Simulation summary

- P on Si's site near the interface of SiO2 on Si(001) (model 3), 7.7 Å into the Si from interface 1: r²SCAN (remark: one site in one model; shallow levels aren't counted) stable charge across the gap of Si 1 e